Computed values

* clean Mo(110) + 1.2 Br/nm², recoil ejection of MoBr from the surface, outward normal recoil on the MoBr moiety as a whole, bridging ligands shared with neighbours included, surface coordination 10 Mo-Mo/2 Br-Mo, Mo 2.09 Å down from the highest atom, 0.84 nm² surface cell, 0 K, 9.467 eV, one trajectory: r2SCAN molecular dynamics surface-normal KE of MoBr at 16.59 fs 8.42 eV, surface-normal KE of MoBr at 34.85 fs 6.80 eV, surface-normal KE of MoBr at 54.97 fs 5.19 eV, surface-normal KE of MoBr at 77.32 fs 3.99 eV, surface-normal KE of MoBr at 101.84 fs 2.91 eV, surface-normal KE of MoBr at 132.19 fs 1.88 eV